At the r2SCAN level, AgRhIO₆ (P-31c) shows a formation energy of -0.5 eV per atom. At the r2SCAN+rVV10 level, YAg5Te4 (Immm) shows a formation energy of -0.4 eV per atom. At the r2SCAN level, Zr₆Ge₂B (P-62m) shows a formation energy of -0.7 eV per atom. According to r2SCAN, PtCu₂ (C2/m) has a formation energy of -0.2 eV per atom. According to r2SCAN, Sc₃MgN (Cm) has a formation energy of -0.8 eV per atom. According to r2SCAN+rVV10, SiCH₂Cl₃ (P2₁/c) has a formation energy of -0.9 eV per atom. According to r2SCAN+U+rVV10, NaCoBr₃ (Ama2) has a formation energy of -1.1 eV per atom. According to r2SCAN, SrAgIrF₆ (P-31c) has a formation energy of -2.3 eV per atom. According to r2SCAN, NiPt4Zn3 (I4/mmm) has a formation energy of -0.5 eV per atom. According to r2SCAN+rVV10, C₈H₁₆N₂O₁₂Se₂V₂ (P-1) has a formation energy of -0.8 eV per atom. At the r2SCAN level, Ca2AlTaO6 (I4/m) shows a formation energy of -3.4 eV per atom. According to r2SCAN, CaRuF₆ (R-3) has a formation energy of -2.8 eV per atom. According to r2SCAN+rVV10, HgFeCl₁₄ (C2) has a formation energy of -0.4 eV per atom. At the r2SCAN level, NdAu₂Ge₂ (I4/mmm) shows a formation energy of -0.6 eV per atom. According to r2SCAN, Y₄Ag₃Ga (R-3m) has a formation energy of -0.4 eV per atom. According to r2SCAN, YSc₅In₆ (Immm) has a formation energy of -0.6 eV per atom. At the r2SCAN level, BeAl₂S₄ (I-42m) shows a formation energy of -1.2 eV per atom. At the r2SCAN+rVV10 level, LiPb2Br4Cl (C2/m) shows a formation energy of -1.3 eV per atom. According to r2SCAN, Sc₃Sb₂S (P-3m1) has a formation energy of -1.4 eV per atom. According to r2SCAN, Sc₃RhGa₅ (P-62m) has a formation energy of -0.8 eV per atom. At the r2SCAN level, Sc₂CrGa₃ (P6₃/mmc) shows a formation energy of -0.5 eV per atom. At the r2SCAN level, GaRhO₃ (R-3) shows a formation energy of -1.4 eV per atom. According to r2SCAN, Pm₆IrO₁₂ (R-3) has a formation energy of -3.1 eV per atom. At the r2SCAN level, ScZrCoZn (P4mm) shows a formation energy of -0.3 eV per atom. According to r2SCAN, AcMgOsO6 (P312) has a formation energy of -2.3 eV per atom. At the r2SCAN level, Ti5ZnBi3 (P63/mcm) shows a formation energy of -0.3 eV per atom. According to r2SCAN, La3Rh6Ge5 (Pmmn) has a formation energy of -0.9 eV per atom. According to r2SCAN, Pd₇Ag₅ (Pmm2) has a formation energy of -0.1 eV per atom. At the r2SCAN+rVV10 level, RbTlGa₂Br₈ (R-3) shows a formation energy of -1.2 eV per atom. According to r2SCAN+rVV10, RaGa₂SiSe₆ (P1) has a formation energy of -1.1 eV per atom. According to r2SCAN, tulameenite (FePt₂Cu) has a formation energy of -0.3 eV per atom. At the r2SCAN level, Sr₆Ag₂Ga (Fmmm) shows a formation energy of -0.2 eV per atom.